| compound | symmetry | system | method | result |
|---|---|---|---|---|
| PdAuAg6 | P4/mmm | - | MS2 | electronic density of states near the Fermi level (within about 0.2 eV) 0.231 states/eV per atom |
| bromargyrite (AgBr) | - | +1% isotropic strain within the (111) plane | AM05 | softest optical mode frequency at q = 0 (negative if unstable) 79.54 cm⁻¹ |